HSE predicts that thallium hexafluoroantimonate (space group #148) (remark: doubtful: it includes the strain energy of another functional's geometry) has a heat of formation of -2.35 eV atom⁻¹. BEEF-vdW gives TaRh intermetallic (space group #123) a heat of formation of -0.46 eV atom⁻¹. optB88-vdW predicts that Ba6Ni5Se15 (space group R32) (remark: doubtful: it includes the strain energy of another functional's geometry) has a heat of formation of -1.06 eV atom⁻¹. DFT-LDA predicts that B2F2O3Pb (space group #157) (remark: doubtful: it includes the strain energy of another functional's geometry) has a heat of formation of -2.69 eV atom⁻¹. SevenNet-0 (machine-learned potential) gives the barium manganese copper silicide Ba4MnCuSi6 (space group #42) (remark: not the ground state) a heat of formation of -0.39 eV atom⁻¹. r²SCAN+D3(BJ) gives WTa5Al2 (space group P-4m2) (remark: doubtful: it includes the strain energy of another functional's geometry) a heat of formation of -0.13 eV atom⁻¹. SevenNet-l3i5 (machine-learned potential) predicts that Ge3Mg4Se5Te2 (space group #160) has a heat of formation of -0.66 eV atom⁻¹. GGA-PBEsol predicts that Pt5NiSi6 (space group C2/m) has a heat of formation of -0.54 eV atom⁻¹.